{"formula": "NaVH2P2O8", "sg": "No. 15", "xc": "r2SCAN+U", "nearest-neighbour H–O distance [Å]": 0.99, "nearest-neighbour P–O distance [Å]": 1.52, "nearest-neighbour V–O distance [Å]": 1.96, "nearest-neighbour Na–O distance [Å]": 2.38}
{"formula": "CuTi2B2", "sg": "No. 65", "xc": "r2SCAN", "nearest-neighbour B–B distance [Å]": 1.76, "nearest-neighbour Cu–B distance [Å]": 2.24, "nearest-neighbour Ti–B distance [Å]": 2.34}
{"formula": "Bi4Pt2Sr3", "sg": "No. 12", "xc": "r2SCAN+rVV10", "nearest-neighbour Pt–Bi distance [Å]": 2.76, "nearest-neighbour Sr–Pt distance [Å]": 3.03, "nearest-neighbour Sr–Bi distance [Å]": 3.41}
{"formula": "Sn3Y", "sg": "No. 63", "xc": "r2SCAN", "nearest-neighbour Sn–Sn distance [Å]": 2.89, "nearest-neighbour Y–Sn distance [Å]": 3.19}
{"formula": "Ga3Ag5", "sg": "No. 71", "xc": "r2SCAN", "nearest-neighbour Ag–Ga distance [Å]": 2.69}
{"formula": "Ca6As2PBr3", "sg": "No. 12", "xc": "r2SCAN+rVV10", "nearest-neighbour Ca–P distance [Å]": 2.83, "nearest-neighbour Ca–As distance [Å]": 2.87, "nearest-neighbour Ca–Br distance [Å]": 3.17}
{"formula": "Rh2SnAs", "sg": "P21/c", "xc": "r2SCAN", "nearest-neighbour Rh–As distance [Å]": 2.43, "nearest-neighbour Rh–Sn distance [Å]": 2.62}
{"formula": "C3H6P2O3", "sg": "No. 31", "xc": "r2SCAN+rVV10", "nearest-neighbour C–H distance [Å]": 1.09, "nearest-neighbour C–O distance [Å]": 1.45, "nearest-neighbour P–O distance [Å]": 1.63, "nearest-neighbour C–P distance [Å]": 1.85}
{"formula": "MgEuBaAs2", "sg": "No. 36", "xc": "r2SCAN+rVV10", "nearest-neighbour Mg–As distance [Å]": 2.65, "nearest-neighbour Eu–As distance [Å]": 3.00, "nearest-neighbour Ba–As distance [Å]": 3.31}
{"formula": "La8GeBi3Te4", "sg": "R-3m", "xc": "r2SCAN+rVV10", "nearest-neighbour La–Ge distance [Å]": 3.11, "nearest-neighbour La–Bi distance [Å]": 3.24, "nearest-neighbour La–Te distance [Å]": 3.27}
{"formula": "CoPrGe", "sg": "No. 129", "xc": "r2SCAN", "nearest-neighbour Co–Ge distance [Å]": 2.49, "nearest-neighbour Pr–Co distance [Å]": 2.96}
{"formula": "ScV2Al20", "sg": "Fd-3m", "xc": "r2SCAN", "nearest-neighbour V–Al distance [Å]": 2.54, "nearest-neighbour Al–Al distance [Å]": 2.66, "nearest-neighbour Sc–Al distance [Å]": 3.10}
{"formula": "PtIn4Ga", "sg": "I41/amd", "xc": "r2SCAN", "nearest-neighbour Pt–In distance [Å]": 2.79, "nearest-neighbour In–Ga distance [Å]": 2.86}
{"formula": "ZnRhRuHf", "sg": "No. 47", "xc": "r2SCAN", "nearest-neighbour Hf–Ru distance [Å]": 2.70, "nearest-neighbour Rh–Zn distance [Å]": 2.70}
{"formula": "Rh2VGa", "sg": "I4/mmm", "xc": "r2SCAN", "nearest-neighbour Rh–Ga distance [Å]": 2.63, "nearest-neighbour Rh–V distance [Å]": 2.63}
{"formula": "MnSrBaSe3", "sg": "No. 62", "xc": "r2SCAN+rVV10", "nearest-neighbour Mn–Se distance [Å]": 2.49, "nearest-neighbour Sr–Se distance [Å]": 3.19, "nearest-neighbour Ba–Se distance [Å]": 3.22}
{"formula": "ZnEuSbF", "sg": "No. 129", "xc": "r2SCAN", "nearest-neighbour Eu–F distance [Å]": 2.52, "nearest-neighbour Zn–Sb distance [Å]": 2.72}
{"formula": "Ca2Ni3Si5", "sg": "Ibam", "xc": "r2SCAN", "nearest-neighbour Ni–Si distance [Å]": 2.31, "nearest-neighbour Ca–Si distance [Å]": 2.88}
{"formula": "BiTm2Na3Te6", "sg": "No. 12", "xc": "r2SCAN+rVV10", "nearest-neighbour Tm–Te distance [Å]": 3.05, "nearest-neighbour Bi–Te distance [Å]": 3.12, "nearest-neighbour Na–Te distance [Å]": 3.17}
{"formula": "Pt3AgB", "sg": "C2/m", "xc": "r2SCAN", "nearest-neighbour Pt–B distance [Å]": 2.14, "nearest-neighbour Pt–Ag distance [Å]": 2.81}
{"formula": "Cr2Eu5O12", "sg": "No. 12", "xc": "r2SCAN", "nearest-neighbour Cr–O distance [Å]": 1.83, "nearest-neighbour Eu–O distance [Å]": 2.31}
{"formula": "TaCu5Zn4", "sg": "P4/mmm", "xc": "r2SCAN", "nearest-neighbour Cu–Zn distance [Å]": 2.52, "nearest-neighbour Ta–Cu distance [Å]": 2.73}
{"formula": "AuGe3Te4", "sg": "No. 38", "xc": "r2SCAN+rVV10", "nearest-neighbour Ge–Te distance [Å]": 2.84, "nearest-neighbour Au–Te distance [Å]": 2.88}
{"formula": "Ga4Pt3", "sg": "No. 12", "xc": "r2SCAN", "nearest-neighbour Pt–Ga distance [Å]": 2.45}
{"formula": "SnNi2Lu6", "sg": "No. 71", "xc": "r2SCAN", "nearest-neighbour Ni–Ni distance [Å]": 2.45, "nearest-neighbour Lu–Ni distance [Å]": 2.65, "nearest-neighbour Lu–Sn distance [Å]": 3.00}
{"formula": "Cs4Au2HI", "sg": "Cmcm", "xc": "r2SCAN+rVV10", "nearest-neighbour Cs–H distance [Å]": 3.07, "nearest-neighbour Cs–Au distance [Å]": 3.48, "nearest-neighbour Cs–I distance [Å]": 4.02}
{"formula": "Co3Li4OF11", "sg": "No. 1", "xc": "r2SCAN+U", "nearest-neighbour Li–F distance [Å]": 1.85, "nearest-neighbour Co–F distance [Å]": 1.86, "nearest-neighbour Co–O distance [Å]": 1.86}
{"formula": "PuMnSrO6", "sg": "No. 163", "xc": "r2SCAN", "nearest-neighbour Mn–O distance [Å]": 1.90, "nearest-neighbour Pu–O distance [Å]": 2.06, "nearest-neighbour Sr–O distance [Å]": 2.53}
{"formula": "Mg3Rh4Ge", "sg": "R-3m", "xc": "r2SCAN", "nearest-neighbour Rh–Ge distance [Å]": 2.53, "nearest-neighbour Mg–Rh distance [Å]": 2.60}
{"formula": "K3Tl4InI8", "sg": "R-3m", "xc": "r2SCAN+rVV10", "nearest-neighbour In–I distance [Å]": 3.47, "nearest-neighbour K–I distance [Å]": 3.48, "nearest-neighbour Tl–I distance [Å]": 3.49}
{"formula": "RhRu5V2", "sg": "No. 139", "xc": "r2SCAN", "nearest-neighbour Ru–Ru distance [Å]": 2.67, "nearest-neighbour V–Rh distance [Å]": 2.67, "nearest-neighbour V–Ru distance [Å]": 2.67}
{"formula": "Ag3RhY4", "sg": "No. 123", "xc": "r2SCAN", "nearest-neighbour Y–Rh distance [Å]": 3.00, "nearest-neighbour Y–Ag distance [Å]": 3.12}